DFT results

## H₆PdSr (R3̄m, no. 166), in the unit cell of SrNiH₆
WC results
calculated direct gap Eg,dir: 1.948 eV

## Ba₂O₅Sc₂ (P4/mmm, no. 123)
HSE results
elastic stiffness constant C33: 167.1 GPa
elastic stiffness constant C44: 53.88 GPa
Poisson's ratio from the Hill-averaged bulk and shear moduli: 0.317